First-principles data

neutral B atom interacting with a neutral W atom in vacuum, lowest-energy electronic solution found, head-on encounter, energy as E$_{CM}$
functional: scalar-relativistic CCSD(T)
remark: not checked against measurements
distance of closest approach (at 1000 eV): 0.4153 Å
distance of closest approach (at 3000 eV): 0.271 Å

Mg-doped tetragonal (P42/nmc) ZrO$_{2}$ with Mg on 3.12% of cation sites and compensating vacancies on 1.56% of O sites, zero pressure, one Zr$_{31}$MgO$_{63}$ SQS
functional: r²SCAN+rVV10
mean Born effective charge of Mg: 2.32 e
mean Born effective charge of Zr: 5.41 e
mean Born effective charge of O: -2.70 e

4H-SiC [P6$_{3}$mc], complex formed by a C vacancy and a Si vacancy, hk configuration, Si(h) and C(k) sites, total magnetic moment 1 μ_B for q = +1 and 2 μ_B for q = 0
functional: r2SCAN
remark: the spin is unsure; may be a broken-symmetry spin state; this method missed its lab check
transition level above valence band (+1/0): 0.63 eV
transition level below conduction band (+1/0): 1.98 eV

lone iridium atom on a free-standing one-layer 1T-HfSe$_{2}$ membrane with two Se vacancies, one in each face and as near each other as possible
functional: rev-vdW-DF2 on r²SCAN+rVV10 geometries
remark: not checked against measurements; the empty opening is metastable; leaving the opening costs more
barrier to pass through the sheet from where it lands: 1.43 eV